Calculated properties

rock-salt HfN, at 1.5 GPa / SCAN (remark: without LO-TO splitting) / highest zone-center phonon frequency: 494 cm⁻¹
orthorhombic In<sub>3</sub>PAs<sub>2</sub> (C222) / PBEsol / energy relative to the C2221 order: 1.197 meV/atom